Calculated properties

## SnGe5Se5Te (P3m1), neutral Te vacancy, 48-atom cell
DFT-PBEsol results
mean radial shift ⟨Δr⟩ of the defect's first neighbours (negative if inward): -0.233 angstrom
largest host-atom relaxation distance: 0.802 angstrom

## Al₂GaCa₂ (C2/m, monoclinic), V_Al⁰ center (4-fold site), supercell of 30 atoms
DFT-r2SCAN results
mean radial shift ⟨Δr⟩ of the defect's first neighbours (negative if inward): 0.149 angstrom
largest host-atom relaxation distance: 0.272 angstrom

## PtSiSb (Pbca), neutral Pt-on-Sb antisite, 24-atom cell
DFT-r2SCAN results
mean radial shift ⟨Δr⟩ of the defect's first neighbours (negative if inward): -0.003 angstrom
largest host-atom relaxation distance: 0.233 angstrom

## Al₂Au₄ScMg (R3̄m, rhombohedral), Au_Sc⁰ center, supercell of 32 atoms
DFT-r2SCAN results
mean radial shift ⟨Δr⟩ of the defect's first neighbours (negative if inward): 0.029 angstrom
largest host-atom relaxation distance: 0.084 angstrom